First-principles data

bare Ir(111), surface Ir atom (bonded to H and 9 Ir, and to Si of the adsorbate; 0.2 Å above the adsorbate-free surface's top heavy atom) beside reacted SiHMe3 (split into C3H9Si (on Ir) and H (on Ir)), coverage 0.98 per nm²
functional: r²SCAN+rVV10
remark: other products may be lower
Ir-H bond distance: 1.80 Å
minimum bond distance r_min(Ir–Ir): 2.69 Å
largest bond length d(Ir–Ir): 2.82 Å
Ir–Si bond length to the adsorbate: 2.43 Å

SiHI3(ads) → SiI3(ads) + H(ads) on Si-terminated tetragonal WSi2(112)
functional: rev-vdW-DF2
remark: this method missed its lab check; further bonds break past the saddle
apparent activation energy relative to the gas-phase reactant: -0.55 eV

H2 adsorbed on Ru(10-15) precovered with 8.9 O per nm², 1.35 nm² cell
functional: r²SCAN+rVV10//rev-vdW-DF2
remark: the same calculation in rev-vdW-DF2 missed its lab check on clean surfaces; the search may have missed a lower arrangement of the layer
adsorption energy E_ads (negative = bound): -0.34 eV

EtSH adsorbed on a free monolayer of WS2, undissociated, 0.72 molecules/nm²
functional: r²SCAN+rVV10
net QTAIM charge of the adsorbate: 0.01 e
shift in the local vacuum level above the surface upon adsorption: 0.07 eV

Mo(110) (clean surface), tricarbonyl(trimethylenemethane)ruthenium adsorbed on a full inhibitor layer of 3-hexyne (bound by hexyne → C6H9* + ½ H2; 3.3 per nm²), 1.54 nm² periodic slab model
functional: optB88-vdW//r²SCAN+rVV10
remark: not checked against measurements
molecular adsorption energy (negative if bound): -0.62 eV

amorphous In-Ga-Zn oxide (In:Ga:Zn = 5:1:6), O atom (bonded to 1 In and 3 Zn at 1.95 to 2.19 Å), defect-free, quenched sample 4
functional: HSE06 on r²SCAN geometries
remark: such values missed their lab check; a learned potential made the glass
nuclear quadrupole coupling constant C_Q of ¹⁷O: -1.86 MHz

one F atom replacing one O atom in amorphous In-Ga-Zn oxide (In:Ga:Zn atomic ratio 1:3:6), replacing O that was bonded to Zn at 1.97, 1.97, 1.98 and 2.07 Å, Fermi energy at the conduction band edge, with respect to ½F2 and ½O2
functional: HISS
remark: a learned potential made the glass; not checked against measurements; one site in one model
defect formation energy, q = +1: -0.34 eV

α-aluminum(III) oxide, Cu_i center, q = +2, S = 1/2, approximately Ci symmetry
functional: DD-PBE0 on HSE06 geometries
combined contribution of all aluminum atoms to the net spin magnetisation: 0.00 electrons
combined contribution of all copper atoms to the net spin magnetisation: 0.74 electrons
combined contribution of all oxygen atoms to the net spin magnetisation: 0.26 electrons

Rh self-diffusion along the Σ3 (111)[1-10] symmetric tilt grain boundary in fcc Rh
functional: PBEsol
remark: the same calculation in r2SCAN missed its lab check
energy required to form a Rh vacancy: 1.86 eV
energy required to form a Rh self-interstitial: 6.99 eV

non-crystalline InGaZnO4, O atom (bonded to 1 In, 1 Ga and 2 Zn; 3.75 Å from the defect) at interstitial H (charge -1; as a hydroxyl; nearest metals Zn at 2.4 Å, Ga at 2.4 Å, Zn at 2.5 Å, In at 2.7 Å and In at 2.8 Å)
functional: LAK on r²SCAN geometries
remark: such values missed their lab check; a learned potential made the glass; metals trap two of the electrons, and in HSE06 such forms are almost never as stable as charge +1
nuclear quadrupole coupling constant C_Q of ¹⁷O: -2.86 MHz

non-polar orthorhombic Hf0.25Zr0.75O2 (space group Pbcn) doped with 3.12 cat.% Ce, zero stress, one Zr24Hf7CeO64 special quasirandom structure (SQS)
functional: r²SCAN+rVV10
effective coordination number of oxygen: 2.9
d_mean(O), bond length: 2.096 Å

AlI3(ads) on Al3Sc(111) with Al/Sc termination
functional: rev-vdW-DF2
shortest bond from adsorbate Al to surface Al: 2.71 Å
minimum bond length from adsorbed-species aluminum to surface scandium: 3.09 Å
minimum bond length from adsorbed-species iodine to surface scandium: 3.12 Å
r_max(Al–I), adsorbate-internal bonds: 2.73 Å